Simulation summary

At the rev-vdW-DF2 level, subsurface interstitial F under the stepped Rh(211) surface (1.4 F atoms/nm², most stable site up to 2.15 Å deep) (remark: a host atom moved far off its site) shows a lowest of the three F normal-mode frequencies in a rigid host of 174 cm^-1, a F vib. freq. (fixed host, 2nd highest of 3 modes) of 177 cm^-1 and a highest of the three vibrational frequencies of F (host atoms fixed) of 308 cm^-1.